| Formula | System | Functional | Remark | Result |
|---|---|---|---|---|
| structurally distorted (100)-oriented cubic TaN with a bare surface | surface Ta atom (bonded to 5 N, and to O of the adsorbate; 0.2 Å below the adsorbate-free surface's top heavy atom) beside intact adsorbed MoOCl4, surface coverage 0.65 nm⁻² | RPBE ΔSCF on r2SCAN+rVV10 geometries | its lab check passed, but had no case like this; the thin slab distorts; the surface is metastable, as it has a lower form; partly dissociated, with a bond stretched by over 18%; the slab is probably too thin, so it may be 0.4 eV off; at best metastable, as a reacted form is lower | Ta 4f7/2 CLS relative to the substrate component 0.13 eV |
| clean Mo(110) | Ta atom (bonded to 4 N, and to Mo of the surface) of intact adsorbed Ta(NtBu)(NEt2)3, surface coverage 0.65 nm⁻² | r2SCAN ΔSCF on r2SCAN+rVV10 geometries | not checked against measurements; less sure for a transition metal in a compound | core-level Ta 4f7/2 binding-energy shift (relative to Ta bonded to 4 N in gaseous Ta(NtBu)(NEt2)3, after adding the adsorbate-free surface's work function) -0.81 eV; initial-state part of the Ta 4f7/2 shift (relative to Ta bonded to 4 N in gaseous Ta(NtBu)(NEt2)3, after adding the adsorbate-free surface's work function) 1.83 eV; final-state (screening) part of the Ta 4f7/2 shift (relative to Ta bonded to 4 N in gaseous Ta(NtBu)(NEt2)3, after adding the adsorbate-free surface's work function) -2.64 eV |
| amorphous Ta2O5 with 4.7 OH per nm² | surface Ta atom (bonded to 5 O, and to Cl of the adsorbate; 1.9 Å below the adsorbate-free surface's top heavy atom) beside reacted HCl (split into Cl (on Ta) and H (on O)), coverage 0.79 per nm² | HSE06 ΔSCF on r2SCAN+rVV10 geometries | its lab check passed, but had no case like this; one small patch, and a learned potential made the glass; the surface is metastable, as it has a lower form; other products may be lower; less sure for a transition metal in a compound | Ta 4f7/2 CLS relative to the substrate component 0.01 eV |
| β-Si3N4(0001) slab terminated by 6.0 NH2 and 6.0 NH per square nanometer of surface | Ta atom (in a molecule with no bond to the surface; bonded to 5 N) of intact adsorbed Ta(NMe2)5, surface coverage 0.67 nm⁻² | PBEsol ΔSCF on r2SCAN+rVV10 geometries | not checked against measurements; less sure for a transition metal in a compound | Ta 4f7/2 XPS shift relative to Ta bonded to 5 N in pentakis(dimethylamido)tantalum vapor -0.78 eV |